Relaxed structures from a DFT study of the ligand transfer F* + Sn(acac)2 → acac* + SnF(acac), which hands acac to a top Mg atom (originally bonded to 5 F) on MgF2(110)

They can include metastable forms and reference structures, such as a clean host or a free molecule. Learned potentials proposed many of the starting structures, and made any amorphous part.

A slab (C10F96H14Mg48O4Sn), relaxed in r2SCAN+rVV10 with the first 40 atoms held:
173
Lattice="13.0206 0 0 6.5103 12.1487 0 0 0 27.5" pbc="T T F"
F 0.002 -0.001 6
F 6.512 -0.001 6
F 6.512 3.036 6
F 13.023 3.036 6
F 6.512 6.074 6
F 13.022 6.073 6
F 6.512 9.111 6
F 13.022 9.111 6
Mg 6.51 1.518 7.135
Mg 13.02 1.518 7.135
Mg 6.51 4.555 7.135
Mg 13.02 4.555 7.135
Mg 6.51 7.592 7.135
Mg 13.02 7.592 7.135
Mg 6.51 10.629 7.135
Mg 13.02 10.629 7.135
F 2.028 1.517 7.167
F 4.482 1.518 7.162
F 8.538 1.517 7.167
F 10.992 1.518 7.162
F 4.481 4.555 7.162
F 8.538 4.554 7.167
F 10.992 4.554 7.162
F 15.048 4.555 7.167
F 4.481 7.592 7.162
F 8.538 7.591 7.167
F 10.992 7.591 7.162
F 15.048 7.592 7.167
F 8.538 10.629 7.167
F 10.992 10.629 7.162
F 15.048 10.629 7.167
F 17.503 10.629 7.162
Mg 3.255 -0.001 7.346
Mg 9.765 -0.001 7.346
Mg 3.255 3.036 7.346
Mg 9.765 3.036 7.346
Mg 3.255 6.074 7.346
Mg 9.765 6.073 7.346
Mg 9.765 9.11 7.346
Mg 16.275 9.111 7.346
F 6.509 -0.001 8.549
F 13.019 0.002 8.542
F 6.51 3.037 8.547
F 13.02 3.035 8.547
F 6.509 6.073 8.547
F 13.019 6.073 8.546
F 6.511 9.109 8.548
F 13.022 9.11 8.546
F 3.25 0.019 9.283
F 3.247 3.019 9.283
F 9.766 3.037 9.255
F 3.251 6.055 9.26
F 9.766 6.076 9.254
F 9.766 9.127 9.258
F 16.27 9.107 9.254
F 16.278 12.147 9.256
Mg 6.506 0.001 10.527
F 7.813 1.518 10.519
Mg 9.764 1.517 10.521
F 11.719 1.519 10.522
Mg 6.508 3.037 10.522
Mg 13.018 3.041 10.518
F 5.215 4.556 10.539
F 7.811 4.561 10.525
Mg 9.763 4.558 10.52
F 11.717 4.559 10.515
F 14.308 4.558 10.549
Mg 6.506 6.074 10.524
Mg 13.017 6.077 10.52
F 5.211 7.592 10.52
F 7.808 7.586 10.53
Mg 9.766 7.598 10.515
F 11.724 7.596 10.522
F 14.318 7.59 10.529
Mg 16.275 7.586 10.515
Mg 6.511 9.106 10.53
Mg 13.022 9.113 10.521
F 7.802 10.624 10.537
F 11.729 10.626 10.539
F 14.323 10.628 10.524
Mg 16.275 10.626 10.523
F 18.227 10.619 10.506
Mg 6.508 12.139 10.506
F 1.283 1.519 10.576
Mg 3.253 1.52 10.639
F 5.217 1.521 10.557
Mg 3.253 4.535 10.565
Mg 9.766 10.649 10.565
F 9.77 3.04 11.798
F 9.784 6.072 11.801
F 16.281 6.093 11.797
F 9.761 9.086 11.791
F 16.279 9.107 11.8
F 16.285 12.147 11.801
F 3.248 3.072 11.879
F 9.772 12.12 11.869
F 6.57 3.052 12.498
F 12.932 3.067 12.513
F 6.512 6.087 12.513
F 12.978 6.086 12.509
F 6.48 9.091 12.52
F 13.051 9.101 12.509
F 13.077 12.141 12.505
F 19.443 12.107 12.477
F 1.96 1.508 13.715
Mg 9.735 3.04 13.7
Mg 3.256 6.062 13.699
Mg 9.781 6.082 13.707
Mg 9.752 9.125 13.696
Mg 16.28 9.104 13.707
Mg 16.279 12.145 13.706
F 4.519 1.545 13.778
Mg 13.012 1.484 13.77
F 15.007 4.6 13.842
F 8.503 10.595 13.833
F 11.021 10.582 13.827
Mg 3.25 0.006 13.881
Mg 6.495 1.521 13.891
F 8.541 1.507 13.905
F 10.99 1.541 13.912
Mg 3.218 3.02 13.9
F 4.491 4.573 13.897
Mg 6.51 4.558 13.877
F 8.545 4.578 13.883
Mg 13.024 4.576 13.897
F 4.478 7.585 13.924
Mg 6.509 7.589 13.934
F 8.538 7.585 13.914
F 10.993 7.602 13.914
Mg 13.018 7.611 13.901
F 15.045 7.59 13.91
Mg 6.515 10.618 13.923
Mg 13.017 10.631 13.893
F 15.052 10.623 13.909
F 17.499 10.626 13.923
F 10.997 4.534 13.964
F 13 0.04 15.022
F 6.575 3.048 15.041
F 6.515 0 15.055
F 13.144 2.979 15.051
F 6.51 6.054 15.071
F 13.002 6.09 15.053
F 6.493 9.108 15.08
F 13.026 9.118 15.077
O 3.331 0.074 15.866
O 3.035 2.921 15.986
H 5.065 4.657 16.362
C 4.225 0.288 16.722
C 4.122 2.793 16.741
H 11.622 10.498 16.654
C 4.657 1.586 17.118
Sn 14.193 2.215 17.063
C 4.714 4.073 17.214
H 13.202 6.794 17.162
O 13.5 4.214 17.416
C 11.35 11.247 17.398
H 3.945 4.665 17.718
H 5.512 1.626 17.777
H 5.561 3.914 17.878
H 12.227 11.506 17.986
H 10.594 10.808 18.057
H 11.961 6.181 18.225
C 13.032 6.388 18.161
C 13.779 5.099 18.297
O 2.283 2.679 18.946
H 13.309 7.111 18.925
C 14.696 4.937 19.341
C 2.373 3.756 19.618
H 14.85 5.777 20.002
H 4.289 3.381 20.449
C 3.304 3.703 20.794
H 3.389 4.658 21.308
H 2.951 2.943 21.493

A slab (C10F96H14Mg48O4Sn), relaxed in r2SCAN+rVV10 with the first 40 atoms held:
173
Lattice="13.0206 0 0 6.5103 12.1487 0 0 0 27.5" pbc="T T F"
F 0.002 -0.001 6
F 6.512 -0.001 6
F 6.512 3.036 6
F 13.023 3.036 6
F 6.512 6.074 6
F 13.022 6.073 6
F 6.512 9.111 6
F 13.022 9.111 6
Mg 6.51 1.518 7.135
Mg 13.02 1.518 7.135
Mg 6.51 4.555 7.135
Mg 13.02 4.555 7.135
Mg 6.51 7.592 7.135
Mg 13.02 7.592 7.135
Mg 6.51 10.629 7.135
Mg 13.02 10.629 7.135
F 2.028 1.517 7.167
F 4.482 1.518 7.162
F 8.538 1.517 7.167
F 10.992 1.518 7.162
F 4.481 4.555 7.162
F 8.538 4.554 7.167
F 10.992 4.554 7.162
F 15.048 4.555 7.167
F 4.481 7.592 7.162
F 8.538 7.591 7.167
F 10.992 7.591 7.162
F 15.048 7.592 7.167
F 8.538 10.629 7.167
F 10.992 10.629 7.162
F 15.048 10.629 7.167
F 17.503 10.629 7.162
Mg 3.255 -0.001 7.346
Mg 9.765 -0.001 7.346
Mg 3.255 3.036 7.346
Mg 9.765 3.036 7.346
Mg 3.255 6.074 7.346
Mg 9.765 6.073 7.346
Mg 9.765 9.11 7.346
Mg 16.275 9.111 7.346
F 6.505 0.001 8.538
F 6.504 3.036 8.54
F 13.016 3.037 8.545
F 6.505 6.072 8.545
F 13.016 6.073 8.545
F 6.503 9.111 8.549
F 13.014 9.11 8.545
F 19.526 12.147 8.548
F 3.267 0.016 9.289
F 3.27 3.021 9.288
F 9.773 3.037 9.253
F 3.268 6.052 9.264
F 9.775 6.078 9.251
F 9.773 9.138 9.262
F 16.288 9.102 9.254
F 16.283 12.144 9.253
F 1.298 1.515 10.544
F 7.815 1.516 10.503
Mg 9.77 1.514 10.52
F 11.722 1.517 10.526
Mg 6.516 3.04 10.501
Mg 13.031 3.034 10.519
F 7.816 4.559 10.502
Mg 9.771 4.559 10.518
F 11.725 4.559 10.534
F 14.321 4.557 10.528
Mg 6.518 6.079 10.518
Mg 13.029 6.074 10.52
F 5.215 7.589 10.541
F 7.81 7.597 10.509
Mg 9.768 7.605 10.51
F 11.726 7.588 10.535
F 14.322 7.592 10.507
Mg 16.278 7.581 10.518
Mg 6.514 9.112 10.529
Mg 13.023 9.106 10.523
F 7.807 10.628 10.541
F 11.731 10.624 10.548
F 14.326 10.618 10.495
Mg 16.279 10.621 10.518
F 18.232 10.625 10.532
Mg 6.516 12.147 10.526
Mg 13.024 12.139 10.496
Mg 3.259 1.518 10.639
F 5.228 1.52 10.571
Mg 3.261 4.535 10.579
F 5.224 4.56 10.557
Mg 9.768 10.66 10.59
F 9.758 3.037 11.791
F 9.741 6.08 11.789
F 16.255 6.098 11.813
F 9.757 9.086 11.799
F 16.269 9.104 11.8
F 16.261 12.137 11.793
F 3.249 3.058 11.892
F 9.767 12.145 11.903
F 13.016 3.043 12.489
F 6.601 3.054 12.48
F 6.576 6.094 12.508
F 13.041 6.089 12.507
F 6.497 9.095 12.522
F 13.074 9.09 12.512
F 13.108 12.114 12.464
F 19.497 12.133 12.504
Mg 9.814 3.034 13.694
Mg 3.267 6.069 13.726
Mg 9.755 6.084 13.691
Mg 9.771 9.128 13.705
Mg 16.28 9.099 13.705
Mg 16.281 12.133 13.697
F 4.554 1.53 13.825
Mg 6.547 1.491 13.75
F 4.538 4.605 13.767
F 10.993 4.586 13.832
F 8.519 10.611 13.831
F 11.036 10.6 13.798
F 2.01 1.548 13.884
F 8.558 1.529 13.895
F 10.998 1.485 13.855
Mg 13.04 1.497 13.883
Mg 3.286 3.043 13.907
F 8.55 4.535 13.939
Mg 6.523 4.566 13.861
Mg 13.018 4.558 13.871
F 15.038 4.584 13.932
F 4.498 7.594 13.917
Mg 6.522 7.595 13.921
F 8.542 7.597 13.932
F 10.995 7.592 13.884
Mg 13.02 7.592 13.921
Mg 6.52 10.626 13.908
Mg 13.023 10.614 13.89
F 15.055 10.616 13.92
F 17.507 10.612 13.906
Mg 3.27 0.011 13.958
F 15.055 7.59 13.952
F 6.541 0.029 14.996
F 6.468 2.988 15.005
F 12.837 3.027 14.999
F 6.526 6.053 15.062
F 12.977 6.063 15.059
F 6.53 9.109 15.087
F 12.991 9.115 15.074
F 6.514 12.139 15.059
O 3.461 0.09 16.003
O 3.625 3.18 15.981
H 8.704 9.797 16.048
H 10.514 9.657 16.065
H 14.194 3.339 16.457
C 9.62 9.959 16.626
C 3.128 4.17 16.697
H 14.202 5.095 16.676
Sn 5.233 1.966 16.89
C 14.686 4.16 16.965
C 9.759 11.426 16.961
C 3.906 5.183 17.221
H 5.725 7.189 17.403
O 5.914 3.993 17.54
C 5.289 5.089 17.516
H 9.564 9.338 17.517
H 3.383 6.043 17.625
H 7.09 6.152 17.886
H 14.559 4.043 18.045
C 6.019 6.311 17.976
C 9.617 11.773 18.315
O 3.62 1.961 18.432
C 3.145 0.889 18.927
H 5.777 6.489 19.029
H 9.324 10.96 18.963
C 2.577 1.027 20.312
H 1.711 1.692 20.261
H 2.266 0.077 20.74
H 3.309 1.51 20.961

A slab (C5F95H7Mg48O2), relaxed in r2SCAN+rVV10 with the first 40 atoms held:
157
Lattice="13.0206 0 0 6.5103 12.1487 0 0 0 27.5" pbc="T T F"
F 0.002 -0.001 6
F 6.512 -0.001 6
F 6.512 3.036 6
F 13.023 3.036 6
F 6.512 6.074 6
F 13.022 6.073 6
F 6.512 9.111 6
F 13.022 9.111 6
Mg 6.51 1.518 7.135
Mg 13.02 1.518 7.135
Mg 6.51 4.555 7.135
Mg 13.02 4.555 7.135
Mg 6.51 7.592 7.135
Mg 13.02 7.592 7.135
Mg 6.51 10.629 7.135
Mg 13.02 10.629 7.135
F 2.028 1.517 7.167
F 4.482 1.518 7.162
F 8.538 1.517 7.167
F 10.992 1.518 7.162
F 4.481 4.555 7.162
F 8.538 4.554 7.167
F 10.992 4.554 7.162
F 15.048 4.555 7.167
F 4.481 7.592 7.162
F 8.538 7.591 7.167
F 10.992 7.591 7.162
F 15.048 7.592 7.167
F 8.538 10.629 7.167
F 10.992 10.629 7.162
F 15.048 10.629 7.167
F 17.503 10.629 7.162
Mg 3.255 -0.001 7.346
Mg 9.765 -0.001 7.346
Mg 3.255 3.036 7.346
Mg 9.765 3.036 7.346
Mg 3.255 6.074 7.346
Mg 9.765 6.073 7.346
Mg 9.765 9.11 7.346
Mg 16.275 9.111 7.346
F 6.509 0.003 8.549
F 6.509 6.07 8.548
F 6.503 9.109 8.549
F 13.014 9.112 8.549
F 6.506 3.036 8.555
F 13.015 3.036 8.552
F 13.016 6.074 8.55
F 19.526 12.147 8.55
F 3.268 0.015 9.259
F 9.768 0 9.258
F 3.272 3.036 9.275
F 9.767 3.036 9.257
F 3.268 6.057 9.259
F 9.768 6.073 9.258
F 9.775 9.105 9.254
F 16.285 9.116 9.254
Mg 0.007 0 10.534
F 1.298 1.519 10.536
F 7.812 1.52 10.532
Mg 9.77 1.517 10.526
F 11.722 1.515 10.535
Mg 6.514 3.036 10.534
Mg 13.025 3.036 10.538
F 7.812 4.553 10.532
Mg 9.77 4.555 10.526
F 11.722 4.558 10.535
F 14.319 4.554 10.536
Mg 6.517 6.08 10.522
Mg 13.028 6.073 10.534
F 5.216 7.594 10.535
F 7.814 7.598 10.516
Mg 9.769 7.591 10.53
F 11.723 7.591 10.54
F 14.318 7.598 10.516
Mg 16.276 7.594 10.51
Mg 6.511 9.112 10.534
Mg 13.022 9.109 10.534
F 7.808 10.623 10.516
Mg 9.766 10.627 10.511
F 11.727 10.627 10.536
F 14.324 10.623 10.516
Mg 16.279 10.63 10.53
F 18.233 10.63 10.541
Mg 13.027 12.141 10.523
Mg 3.258 1.531 10.58
F 5.225 1.516 10.572
Mg 3.258 4.542 10.58
F 5.225 4.556 10.571
F 9.754 0.002 11.808
F 9.762 3.036 11.804
F 9.755 6.071 11.808
F 16.254 6.111 11.783
F 9.763 9.109 11.801
F 16.274 9.112 11.801
F 9.743 12.11 11.784
F 3.251 3.037 11.862
F 6.584 3.036 12.549
F 12.99 3.037 12.519
F 6.582 6.108 12.506
F 13.018 6.086 12.519
F 6.525 9.108 12.524
F 13.035 9.113 12.524
F 6.508 12.135 12.518
F 13.092 12.114 12.507
F 4.533 1.44 13.713
Mg 9.802 3.037 13.708
F 4.533 4.632 13.713
Mg 9.774 6.075 13.715
Mg 16.269 6.075 13.687
Mg 9.779 9.114 13.711
Mg 16.289 9.108 13.71
Mg 9.758 12.146 13.688
Mg 16.283 12.147 13.716
F 2.027 1.487 13.848
Mg 6.502 1.485 13.855
F 8.544 1.535 13.941
F 11 1.508 13.907
Mg 13.051 1.518 13.931
Mg 3.309 3.036 13.878
F 8.544 4.539 13.939
Mg 6.503 4.589 13.851
F 11.001 4.565 13.907
Mg 13.051 4.554 13.931
F 15.049 4.585 13.85
F 4.496 7.59 13.899
Mg 6.522 7.596 13.941
F 8.552 7.594 13.932
F 11.001 7.593 13.897
Mg 13.03 7.59 13.935
F 15.055 7.605 13.914
Mg 6.519 10.631 13.935
F 8.545 10.616 13.915
F 11.005 10.632 13.899
Mg 13.032 10.625 13.941
F 15.062 10.627 13.931
F 17.511 10.628 13.896
F 6.538 0.022 15.07
F 13.007 3.035 15.071
F 6.539 6.05 15.069
F 13.02 6.074 15.077
F 6.506 9.111 15.081
F 13.016 9.11 15.081
F 19.528 12.147 15.077
O 6.346 3.038 15.159
O 3.517 3.028 15.808
C 6.426 3.047 16.455
H 8.369 2.215 16.626
H 8.313 3.986 16.647
C 3.968 3.02 16.974
C 7.818 3.079 17.008
C 5.348 3.033 17.316
H 2.27 2.172 17.925
H 2.35 3.913 18.015
C 2.955 3.007 18.085
H 7.848 3.068 18.094
H 5.579 3.035 18.372
H 3.402 2.94 19.073

A slab (C10F96H14Mg48O4Sn), relaxed in r2SCAN+rVV10 with the first 40 atoms held:
173
Lattice="13.0206 0 0 6.5103 12.1487 0 0 0 27.5" pbc="T T F"
F 0.002 -0.001 6
F 6.512 -0.001 6
F 6.512 3.036 6
F 13.023 3.036 6
F 6.512 6.074 6
F 13.022 6.073 6
F 6.512 9.111 6
F 13.022 9.111 6
Mg 6.51 1.518 7.135
Mg 13.02 1.518 7.135
Mg 6.51 4.555 7.135
Mg 13.02 4.555 7.135
Mg 6.51 7.592 7.135
Mg 13.02 7.592 7.135
Mg 6.51 10.629 7.135
Mg 13.02 10.629 7.135
F 2.028 1.517 7.167
F 4.482 1.518 7.162
F 8.538 1.517 7.167
F 10.992 1.518 7.162
F 4.481 4.555 7.162
F 8.538 4.554 7.167
F 10.992 4.554 7.162
F 15.048 4.555 7.167
F 4.481 7.592 7.162
F 8.538 7.591 7.167
F 10.992 7.591 7.162
F 15.048 7.592 7.167
F 8.538 10.629 7.167
F 10.992 10.629 7.162
F 15.048 10.629 7.167
F 17.503 10.629 7.162
Mg 3.255 -0.001 7.346
Mg 9.765 -0.001 7.346
Mg 3.255 3.036 7.346
Mg 9.765 3.036 7.346
Mg 3.255 6.074 7.346
Mg 9.765 6.073 7.346
Mg 9.765 9.11 7.346
Mg 16.275 9.111 7.346
F 6.511 0.001 8.546
F 13.016 3.038 8.549
F 6.51 6.07 8.548
F 13.017 6.076 8.544
F 6.506 9.11 8.548
F 13.014 9.109 8.542
F 6.508 12.147 8.547
F 6.509 3.037 8.553
F 3.262 0.014 9.256
F 3.267 3.047 9.274
F 9.764 3.04 9.253
F 3.258 6.068 9.275
F 9.768 6.073 9.256
F 9.774 9.107 9.253
F 16.277 9.104 9.269
F 16.275 12.134 9.256
Mg 0.006 0 10.527
F 1.298 1.517 10.532
F 7.811 1.522 10.529
Mg 9.77 1.519 10.506
F 11.723 1.515 10.52
Mg 6.51 3.036 10.533
Mg 13.023 3.032 10.532
F 7.813 4.552 10.531
Mg 9.767 4.557 10.52
F 11.718 4.554 10.519
F 14.31 4.55 10.547
Mg 6.512 6.08 10.522
Mg 13.024 6.067 10.512
F 5.221 7.595 10.55
F 7.817 7.596 10.507
Mg 9.765 7.592 10.521
F 11.718 7.59 10.527
F 14.302 7.598 10.55
Mg 6.51 9.111 10.529
Mg 13.016 9.115 10.509
F 7.811 10.625 10.512
Mg 9.764 10.629 10.506
F 11.721 10.632 10.513
F 14.315 10.626 10.528
F 18.239 10.631 10.549
Mg 13.026 12.146 10.518
Mg 3.259 1.528 10.561
F 5.225 1.515 10.554
Mg 3.255 4.55 10.607
F 5.227 4.555 10.575
Mg 16.274 7.595 10.578
Mg 16.278 10.616 10.558
F 9.763 0.033 11.782
F 3.261 3.002 11.849
F 9.776 3.043 11.799
F 9.76 6.075 11.808
F 16.249 6.094 11.825
F 9.771 9.109 11.803
F 16.267 9.124 11.841
F 9.753 12.107 11.788
F 0.03 0.005 12.516
F 6.593 3.022 12.549
F 12.954 3.023 12.518
F 6.617 6.101 12.503
F 12.941 6.064 12.502
F 6.589 9.113 12.516
F 12.939 9.132 12.5
F 13.042 12.124 12.506
Mg 9.777 0.002 13.679
F 4.541 1.43 13.746
Mg 9.813 3.042 13.699
F 15.018 4.524 13.72
F 4.545 4.591 13.671
Mg 9.738 6.078 13.709
Mg 9.76 9.116 13.706
Mg 9.769 12.145 13.69
Mg 3.309 3.035 13.85
Mg 6.493 4.587 13.839
Mg 3.255 6.058 13.786
F 4.512 7.601 13.788
Mg 13 7.596 13.787
F 14.993 7.628 13.8
Mg 16.284 9.12 13.827
F 15.027 10.671 13.778
F 17.533 10.65 13.778
F 2.027 1.476 13.881
Mg 6.514 1.481 13.865
F 8.553 1.541 13.935
F 11.007 1.516 13.91
Mg 13.051 1.521 13.929
F 8.545 4.529 13.939
Mg 13.064 4.547 13.9
F 11.004 4.595 13.95
Mg 6.489 7.6 13.928
F 10.991 7.589 13.929
Mg 6.515 10.628 13.889
F 8.544 10.628 13.933
Mg 13.042 10.623 13.911
F 8.541 7.606 13.954
F 11.009 10.612 13.953
F 12.994 3.051 15.079
F 6.553 6.052 15.062
F 13.136 6.129 15.059
F 6.463 9.129 15.078
F 13.108 9.057 15.063
F 13.095 12.144 15.081
F 19.473 12.133 15.078
O 6.37 3.031 15.163
F 16.049 6.131 15.712
O 3.523 3.074 15.79
O 16.065 9.122 15.946
H 17.449 11.682 15.899
H 15.621 11.642 15.988
C 6.429 3.128 16.456
C 16.566 11.409 16.491
H 8.407 3.882 16.636
H 8.276 2.119 16.708
Sn 14.845 7.416 16.732
C 16.598 9.943 16.817
C 3.97 3.348 16.919
C 7.813 3.055 17.035
C 5.347 3.312 17.287
H 16.618 12.002 17.404
H 14.995 3.697 17.593
C 2.985 3.719 17.996
C 17.204 9.549 17.99
H 7.825 3.1 18.122
O 16.634 7.254 18.072
H 5.561 3.46 18.338
H 3.224 4.717 18.373
C 17.368 8.213 18.431
H 17.719 10.32 18.547
H 3.063 3.028 18.839
H 6.278 7.466 18.759
C 5.469 7.887 19.365
H 5.852 8.766 19.88
H 5.159 7.125 20.078

A slab (C10F96H14Mg48O4Sn), relaxed in r2SCAN+rVV10 with the first 40 atoms held:
173
Lattice="13.0206 0 0 6.5103 12.1487 0 0 0 27.5" pbc="T T F"
F 0.002 -0.001 6
F 6.512 -0.001 6
F 6.512 3.036 6
F 13.023 3.036 6
F 6.512 6.074 6
F 13.022 6.073 6
F 6.512 9.111 6
F 13.022 9.111 6
Mg 6.51 1.518 7.135
Mg 13.02 1.518 7.135
Mg 6.51 4.555 7.135
Mg 13.02 4.555 7.135
Mg 6.51 7.592 7.135
Mg 13.02 7.592 7.135
Mg 6.51 10.629 7.135
Mg 13.02 10.629 7.135
F 2.028 1.517 7.167
F 4.482 1.518 7.162
F 8.538 1.517 7.167
F 10.992 1.518 7.162
F 4.481 4.555 7.162
F 8.538 4.554 7.167
F 10.992 4.554 7.162
F 15.048 4.555 7.167
F 4.481 7.592 7.162
F 8.538 7.591 7.167
F 10.992 7.591 7.162
F 15.048 7.592 7.167
F 8.538 10.629 7.167
F 10.992 10.629 7.162
F 15.048 10.629 7.167
F 17.503 10.629 7.162
Mg 3.255 -0.001 7.346
Mg 9.765 -0.001 7.346
Mg 3.255 3.036 7.346
Mg 9.765 3.036 7.346
Mg 3.255 6.074 7.346
Mg 9.765 6.073 7.346
Mg 9.765 9.11 7.346
Mg 16.275 9.111 7.346
F 6.508 0.001 8.54
F 6.506 6.071 8.547
F 13.013 6.075 8.548
F 6.501 9.109 8.549
F 13.013 9.114 8.541
F 6.505 3.035 8.552
F 13.011 3.036 8.552
F 19.524 12.147 8.552
F 3.276 0.004 9.273
F 9.769 -0.001 9.256
F 3.277 3.027 9.273
F 9.772 3.033 9.254
F 3.274 6.059 9.256
F 9.772 6.085 9.257
F 9.781 9.116 9.268
F 16.289 9.115 9.253
Mg 0.01 0.001 10.539
F 1.295 1.52 10.541
F 7.816 1.522 10.515
Mg 9.772 1.516 10.52
F 11.721 1.517 10.538
Mg 6.515 3.04 10.53
Mg 13.028 3.036 10.541
F 7.812 4.552 10.516
Mg 9.77 4.553 10.509
F 11.723 4.556 10.539
F 14.319 4.555 10.519
Mg 6.52 6.079 10.52
Mg 13.03 6.069 10.53
F 5.215 7.592 10.536
F 7.809 7.598 10.524
F 14.325 7.593 10.491
Mg 16.279 7.593 10.505
Mg 6.513 9.114 10.53
Mg 13.027 9.102 10.509
F 7.803 10.624 10.534
F 14.329 10.624 10.5
Mg 16.282 10.629 10.521
F 18.231 10.632 10.536
Mg 13.029 12.146 10.498
Mg 3.259 1.523 10.601
F 5.233 1.52 10.578
Mg 3.258 4.546 10.56
F 5.226 4.558 10.57
Mg 9.77 7.603 10.556
F 11.732 7.587 10.552
Mg 9.768 10.626 10.573
F 11.742 10.625 10.564
F 9.75 3.03 11.801
F 3.235 3.069 11.844
F 9.739 6.04 11.786
F 16.245 6.116 11.786
F 9.767 9.097 11.836
F 16.269 9.112 11.802
F 9.743 12.128 11.818
F 16.264 12.147 11.806
F 12.984 3.048 12.526
F 6.565 6.092 12.51
F 13.076 6.074 12.52
F 6.469 9.107 12.52
F 13.135 9.086 12.498
F 13.164 12.132 12.482
F 19.489 12.145 12.526
F 6.621 3.05 12.552
F 4.556 1.503 13.598
Mg 9.793 3.031 13.7
F 4.539 4.642 13.724
Mg 9.771 6.072 13.684
Mg 16.265 6.076 13.687
F 11.04 7.547 13.739
Mg 16.31 9.104 13.704
F 11.078 10.609 13.75
Mg 16.313 12.143 13.706
Mg 3.259 0.015 13.774
F 2.011 1.53 13.796
Mg 6.489 1.482 13.819
Mg 3.301 3.039 13.839
F 8.536 7.58 13.829
Mg 9.806 9.106 13.815
F 8.537 10.609 13.818
Mg 13.065 10.614 13.791
F 10.999 1.513 13.918
Mg 13.061 1.521 13.938
Mg 6.505 4.585 13.87
F 10.996 4.558 13.895
Mg 13.043 4.556 13.935
F 15.043 4.598 13.883
F 4.499 7.582 13.915
Mg 6.53 7.604 13.903
Mg 13.023 7.59 13.907
Mg 6.555 10.631 13.917
F 15.074 10.628 13.949
F 17.523 10.62 13.924
F 8.54 1.505 13.972
F 8.543 4.529 13.961
F 15.056 7.619 13.969
F 12.957 12.11 15.043
F 12.982 3.042 15.088
F 6.577 6.07 15.081
F 12.963 6.096 15.087
F 6.538 9.105 15.085
F 12.939 9.165 15.061
F 6.503 12.137 15.093
O 6.366 3.008 15.172
F 10.087 12.118 15.682
O 3.543 3.045 15.772
H 8.65 6.467 15.941
O 10.062 9.099 15.927
H 10.474 6.606 16.016
C 6.417 2.856 16.459
C 9.52 6.826 16.506
H 8.343 1.977 16.623
H 8.327 3.739 16.736
C 9.402 8.306 16.745
Sn 11.19 10.806 16.775
C 3.947 2.757 16.912
C 7.801 2.83 17.041
C 5.324 2.697 17.287
H 9.505 6.294 17.458
H 2.595 1.407 17.801
H 2.032 3.07 17.785
C 8.593 8.756 17.757
H 6.528 10.966 17.762
O 9.282 11.006 17.925
C 2.909 2.446 17.951
H 7.808 2.757 18.127
C 8.398 10.123 18.087
H 7.951 8.026 18.232
H 5.531 2.534 18.336
C 7.081 10.571 18.622
H 3.279 2.553 18.97
H 6.505 9.753 19.049
H 7.209 11.382 19.338
